DFT results

1. Sc₆Rh₅Cu (Immm): r²SCAN colour CIELAB (L*) 73, colour CIELAB (a*) 6, colour CIELAB (b*) 19, colour CIELAB (C*) 20
2. La₂YPt₄Ge₃ (P-4m2): r²SCAN volume 20.9 Å³/atom
3. Ca₅YZn₆ (Cmmm): r²SCAN reflectance (450 nm) 56 %, reflectance (550 nm) 48 %, reflectance (633 nm) 48 %, reflectance (650 nm) 49 %
4. LaAu₄Sn₁₂ (Im-3): r²SCAN plasma frequency 2.74 eV, rms Fermi velocity 5.11 ×10⁵ m/s, resistivity times mean free path 37.0 ×10⁻¹⁶ Ω m²
5. AlRuO₄ (P2₁/c): r²SCAN shifted to the HSE06 gap refractive index at long wavelengths 2.87, electronic permittivity 8.25, refractive index at 589 nm 4.30, birefringence at long wavelengths 0.231, birefringence at 589 nm 1.402, onset of direct absorption at 1 per μm 1.89 eV
6. Cr2Pt9Au (P4/mmm): r²SCAN sizes of spin moments (with spin-orbit coupling, Cr) 3.13 μB
7. BaMn(PO₄)F₂ (P2₁/c): r²SCAN+U net moment 0.00 μB/atom
8. K₂LiGaAs₂ (Cmce): r²SCAN shifted to the HSE06 gap calculated onset above band gap 0.15 eV, onset of direct absorption at 10 per μm 2.40 eV, direct absorption at 589 nm 3.9 per μm, efficiency of an ideal solar cell 0.5 μm thick by direct absorption 26.3 %